{"compound": "clean silver (111) surface", "system": "ordered monolayer of the phosphonic acid C18H39O3P (R-PO(OH)2 → RPO3* + H2, R = octadecyl)", "method": "rev-vdW-DF2", "remark": "not checked against measurements; a small difference, which magnifies errors", "reaction energy per additional molecule as coverage goes from 3.47 to 3.97 nm⁻² (negative if favourable) [eV]": 0.2, "reaction energy per additional molecule as coverage goes from 3.97 to 4.63 nm⁻² (negative if favourable) [eV]": -0.4}
{"compound": "bare (110) surface of RuAl", "system": "ordered monolayer of the carboxylic acid C8H8O2 (R-COOH → RCOO* + ½ H2, R = benzyl)", "method": "BEEF-vdW on rev-vdW-DF2 geometries", "remark": "not checked against measurements; r2SCAN+rVV10's magnetism here may be an artefact; a small difference, which magnifies errors; at one density or more, a ring has leant over, and binds through its carbons", "reaction energy per additional molecule as coverage goes from 3.19 to 3.99 nm⁻² (negative if favourable) [eV]": -2.1}
{"compound": "adsorbate-free α-Al2O3(1-102)", "system": "ordered monolayer of the amine C6H7N (R-NH2 → RNH2*, R = phenyl)", "method": "r2SCAN+rVV10 on rev-vdW-DF2 geometries", "remark": "not checked against measurements; a small difference, which magnifies errors", "reaction energy per additional molecule as coverage goes from 2.74 to 4.11 nm⁻² (negative if favourable) [eV]": -1.9}
{"compound": "bare (10-10) surface of GaN", "system": "ordered monolayer of the carboxylic acid C12H24O2 (R-COOH → RCOO* + H*, R = undecyl, H* on a surface anion)", "method": "r2SCAN+rVV10 on rev-vdW-DF2 geometries", "remark": "not checked against measurements; a small difference, which magnifies errors", "reaction energy per additional molecule as coverage goes from 2.43 to 3.04 nm⁻² (negative if favourable) [eV]": -4.4, "reaction energy per additional molecule as coverage goes from 3.04 to 4.06 nm⁻² (negative if favourable) [eV]": -3.2}
{"compound": "clean copper (110) surface", "system": "ordered monolayer of the phosphonic acid C12H27O3P (R-PO(OH)2 → RPO3H* + ½ H2, R = dodecyl)", "method": "r2SCAN+rVV10 on rev-vdW-DF2 geometries", "remark": "not checked against measurements; a thicker slab binds a little more weakly; a small difference, which magnifies errors", "reaction energy per additional molecule as coverage goes from 3.19 to 3.72 nm⁻² (negative if favourable) [eV]": -4.2, "reaction energy per additional molecule as coverage goes from 3.72 to 4.46 nm⁻² (negative if favourable) [eV]": -3.8}
{"compound": "bare MgO(100)", "system": "ordered monolayer of the sulfonic acid C10H5F17O3S (R-SO3H → RSO3* + H*, R = 1H,1H,2H,2H-perfluorodecyl, H* on a surface anion)", "method": "rev-vdW-DF2", "remark": "not checked against measurements; a small difference, which magnifies errors", "reaction energy per additional molecule as coverage goes from 2.84 to 3.25 nm⁻² (negative if favourable) [eV]": -2.6, "reaction energy per additional molecule as coverage goes from 3.25 to 3.79 nm⁻² (negative if favourable) [eV]": -3.2}
{"compound": "clean tungsten (110) surface", "system": "ordered monolayer of the carboxylic acid C8H8O2 (R-COOH → RCOO* + ½ H2, R = benzyl)", "method": "r2SCAN+rVV10 on rev-vdW-DF2 geometries", "remark": "not checked against measurements; a small difference, which magnifies errors; at one density or more, a carboxylate has bent over, and binds through its carbon too", "reaction energy per additional molecule as coverage goes from 4.04 to 4.72 nm⁻² (negative if favourable) [eV]": -3.0}
{"compound": "bare NiAl(110)", "system": "ordered monolayer of the thiol C11H25NS (R-SH → RS* + ½ H2, R = 11-aminoundecyl)", "method": "optB88-vdW on rev-vdW-DF2 geometries", "remark": "not checked against measurements; a small difference, which magnifies errors", "reaction energy per additional molecule as coverage goes from 3.46 to 4.33 nm⁻² (negative if favourable) [eV]": -2.1}
{"compound": "unpassivated (110) face of rutile-structured TiO2", "system": "ordered monolayer of the thiol C2H6S (R-SH → RS* + H*, R = ethyl, H* on a surface anion)", "method": "rev-vdW-DF2", "remark": "not checked against measurements; sensitive to the slab's thickness; a small difference, which magnifies errors; at one density or more, not every molecule is bonded to the surface; at one density or more, protons moved, so the layer isn't quite the equation's product", "reaction energy per additional molecule as coverage goes from 3.49 to 5.23 nm⁻² (negative if favourable) [eV]": -0.2}
{"compound": "bare Ni(111)", "system": "ordered monolayer of the carboxylic acid C13H23F3O2 (R-COOH → RCOO* + ½ H2, R = 12,12,12-trifluorododecyl)", "method": "BEEF-vdW on rev-vdW-DF2 geometries", "remark": "not checked against measurements; a small difference, which magnifies errors", "reaction energy per additional molecule as coverage goes from 3.21 to 3.85 nm⁻² (negative if favourable) [eV]": -0.6, "reaction energy per additional molecule as coverage goes from 3.85 to 4.81 nm⁻² (negative if favourable) [eV]": -1.4}
{"compound": "bare β-Mo2N(001)", "system": "ordered monolayer of the thiol C18H38S (R-SH → RS* + ½ H2, R = octadecyl)", "method": "optB88-vdW on rev-vdW-DF2 geometries", "remark": "not checked against measurements; r2SCAN+rVV10's magnetism here may be an artefact; the uncoated surface has a lower, rebuilt form; a small difference, which magnifies errors", "reaction energy per additional molecule as coverage goes from 3.69 to 5.54 nm⁻² (negative if favourable) [eV]": -3.8}
{"compound": "clean tetragonal W2N(001) with the β-Mo2N structure", "system": "ordered monolayer of the carboxylic acid C9H18O2 (R-COOH → RCOO* + ½ H2, R = octyl)", "method": "rev-vdW-DF2", "remark": "not checked against measurements; the uncoated surface has a lower, rebuilt form; a small difference, which magnifies errors", "reaction energy per additional molecule as coverage goes from 3.64 to 5.46 nm⁻² (negative if favourable) [eV]": -3.7}
{"compound": "Si(111), with one OH on each top Si atom", "system": "ordered monolayer of the aminosilane C12H29NSi (O-H* + R-SiMe2(NMe2) → O-SiMe2R* + HNMe2, R = octyl)", "method": "BEEF-vdW on rev-vdW-DF2 geometries", "remark": "not checked against measurements; a small difference, which magnifies errors; at one density or more, includes a rearrangement of the surface", "reaction energy per additional molecule as coverage goes from 2.61 to 3.13 nm⁻² (negative if favourable) [eV]": 2.0}
{"compound": "uncoated wurtzite-phase ZnO (10-10)", "system": "ordered monolayer of the thiol C2H6S (R-SH → RS* + H*, R = ethyl, H* on a surface anion)", "method": "rev-vdW-DF2", "remark": "not checked against measurements; a small difference, which magnifies errors", "reaction energy per additional molecule as coverage goes from 2.98 to 3.98 nm⁻² (negative if favourable) [eV]": -1.8, "reaction energy per additional molecule as coverage goes from 3.98 to 4.47 nm⁻² (negative if favourable) [eV]": -1.4}
{"compound": "bare Ta(110)", "system": "ordered monolayer of the phosphonic acid C2H7O3P (R-PO(OH)2 → RPO3H* + ½ H2, R = ethyl)", "method": "r2SCAN+rVV10 on rev-vdW-DF2 geometries", "remark": "not checked against measurements; a small difference, which magnifies errors", "reaction energy per additional molecule as coverage goes from 3.72 to 4.35 nm⁻² (negative if favourable) [eV]": -3.2, "reaction energy per additional molecule as coverage goes from 4.35 to 5.21 nm⁻² (negative if favourable) [eV]": -2.9}
{"compound": "bare Al(111)", "system": "ordered monolayer of the amine C6H7N (R-NH2 → RNH2*, R = phenyl)", "method": "rev-vdW-DF2", "remark": "not checked against measurements; a thicker slab binds a little more weakly; a small difference, which magnifies errors; at one density or more, not every molecule is bonded to the surface", "reaction energy per additional molecule as coverage goes from 3.63 to 4.15 nm⁻² (negative if favourable) [eV]": -1.4, "reaction energy per additional molecule as coverage goes from 4.15 to 4.84 nm⁻² (negative if favourable) [eV]": -0.2}